Q: What does DFT (PBEsol) give for an isolated sheet of ScAsSe2Te?
A: The mean nearest-neighbour distance is 2.704 Å, the distance between the outermost atomic planes is 6.380 Å, the a is 3.877 Å and the average nearest-neighbor distance at the 6-coordinate As site is 2.791 Å.